DFT results

methylated amorphous SiO2 with 2.8 Si-CH3/nm² and 1.4 OH/nm² (model of SiOCH), reaction O-[C6H15Si]* + Ru(EtCp)2 → O-Ru(EtCp)* + [C6H15Si]EtCp (Ru(EtCp)2 = bis(ethylcyclopentadienyl)ruthenium) at a full inhibitor layer of butyl(dimethylamino)dimethylsilane (bound by SiMe2(nBu)(NMe2) + H* → SiC6H15* + C2H7N; 0.7 per nm²), cell footprint 1.45 nm², gas pressure set to 10 Pa by transition-state theory on r2SCAN+rVV10 (remark: not checked against measurements; a higher saddle may lie on the way; from a constrained structure, not a true saddle; one patch of a glass that a learned potential made; the slab may have a lower form; with estimated vibrations) → log10 of the net rate per site in s⁻¹, ignoring competing reactions (150 °C) -39.3, log10 of the net rate per site in s⁻¹, ignoring competing reactions (250 °C) -31.2, log10 of the net rate per site in s⁻¹, ignoring competing reactions (350 °C) -26.1